Calculated properties

Zn5Co2Y [No. 71]; r2SCAN; distance between the nearest cobalt and zinc atoms: 2.41 angstrom; distance between the nearest yttrium and cobalt atoms: 2.94 angstrom
Al6Hf2Si [No. 12]; r2SCAN; volume-specific absorption cross-section σ_abs/V of a small sphere in H₂O (400–700 nm): 9.5 μm²/μm³; volume-specific absorption cross-section σ_abs/V of a small sphere in H₂O (700–1350 nm): 3.3 μm²/μm³
CoNi5Pt2 [I4/mmm]; r2SCAN; DOS(E_F) (with SOC): 1.04 per eV per atom; cohesive energy including spin-orbit coupling: 4.75 eV per atom
SnZnCaBa [No. 216]; r2SCAN; bulk modulus B_0: 32 GPa
AlAg3Ba2 [No. 69]; r2SCAN; mean Bader atomic volume of barium: 29.7 Å^3; mean Bader atomic volume of silver: 32.4 Å^3; mean Bader atomic volume of aluminum: 25.1 Å^3
LaZn2Sn2 [Cmcm]; r2SCAN; La 5d PDOS at E_F (states/eV/La atom): 0.45; La 4f PDOS at E_F (states/eV/La atom): 0.073; Zn 3d PDOS at E_F (states/eV/Zn atom): 0.006; Sn 5s PDOS at E_F (states/eV/Sn atom): 0.024; Sn 5p PDOS at E_F (states/eV/Sn atom): 0.31
BiRhBaSb [No. 63]; r2SCAN+rVV10; DOS at E_F: 0.47 per eV per atom
TbSb3S6 [No. 11]; HSE06 (remark: 4f levels left out); calculated band-gap energy: 1.52 eV
ScAu8Ga2 [C2/m]; r2SCAN; Ga quadrupolar coupling constant C_Q (absolute value): 22.5 MHz; highest NQR transition frequency for Ga: 11.8 MHz
SnIn4AgS8 [No. 160]; r2SCAN; G: 19.3 GPa; Young's modulus E: 52.9 GPa; Poisson's coefficient ν: 0.37; calculated density: 4.78 g/cc; incompressibility K: 68.1 GPa; universal elastic anisotropy index: 1.5
Pt6Ni5Nb [No. 65]; r2SCAN; niobium 4d occupation number per atom: 4.1; mean energy of the filled niobium 4d states measured from the Fermi level: -3.85 eV; nickel 3d occupation number per atom: 8.8; mean energy of the filled nickel 3d states measured from the Fermi level: -1.94 eV; platinum 5d occupation number per atom: 9.0; mean energy of the filled platinum 5d states measured from the Fermi level: -3.92 eV
AlGaAu2Ca [No. 129]; r2SCAN; average Ca Bader charge: 1.45 e; average Au Bader charge: -1.75 e; average Ga Bader charge: 0.32 e; average Al Bader charge: 1.72 e
Be5Fe [No. 216]; r2SCAN; logarithmic volume derivative of the magnetic moment: 1.06; incompressibility K: 127 GPa
Na5P3O10·6H2O [No. 2]; r2SCAN+rVV10; elastic constant C44: 13.3 GPa; elastic constant C55: 21.8 GPa; elastic constant C66: 10.9 GPa; elastic constant C14: -0.8 GPa; elastic constant C15: 5.9 GPa; elastic constant C16: -5.0 GPa
Na3Sc2MoO6 [C2/m]; r2SCAN+U; effective electron mass in the b direction: 1.1 m₀; effective electron mass in the a direction: 1.1 m₀
FeCrF5 [P-1]; r2SCAN+U; ΔH_f: -2.79 eV per atom
Np2PdRbS4 [No. 63]; HSE06; calculated band-gap energy: 0.00 eV
V4O5F7 [No. 1]; r2SCAN+U; electron DOS effective mass: 6.7 m₀; effective density of states in the conduction band at 300 K: 4.3e+20 cm^-3; ΔE to next CB (same spin): 0.14 eV; valence-band hole effective mass: 9.2 m₀; m*_DOS,h: 12 m₀; N_v at 300 K: 1.1e+21 cm^-3
SnPbLi2Br6 [No. 146]; r2SCAN+rVV10; electron DOS effective mass: 7.1 m₀; effective density of states in the conduction band at 300 K: 4.8e+20 cm^-3; energy separation between the two lowest conduction bands: 0.07 eV; valence-band hole effective mass: 5.1 m₀; m*_DOS,h: 11 m₀; N_v at 300 K: 9.6e+20 cm^-3
InRb3Se3 [No. 12]; r2SCAN+rVV10; ΔH_f: -1.25 eV per atom
CdCsAsCl6 [No. 149]; r2SCAN + spin-orbit coupling; spin splitting ΔE_VB: 1 meV; spin-splitting energy ΔE (CB): 160 meV
Ba3RuN3 [P63/m]; r2SCAN; net spin moment: 0.00 μB per atom
VNp2Cl8 [No. 12]; r2SCAN+U+rVV10; hole effective mass along [010]: 3.0 m₀; effective mass of holes normal to the (100) plane: 44 m₀
C5H4CuN2O4 [No. 14]; r2SCAN+rVV10; elastic constant C11: 59.0 GPa; elastic constant C12: 35.0 GPa; elastic constant C13: 12.1 GPa; elastic constant C22: 53.1 GPa; elastic constant C23: 14.7 GPa; elastic constant C33: 36.1 GPa